Simulation summary

Compound  Space group  System  Method  Shortest As–S bond length, q = 0 [Å]  As displacement from the ideal lattice site, charge state 0 [Å]  Shortest As–S bond length, q = -1 [Å]  As displacement from the ideal lattice site, charge state -1 [Å]
zinc-blende ZnS  F-43m  As on Zn's site  hybrid DFT (HSE06)  2.39  0.74  2.43  0.86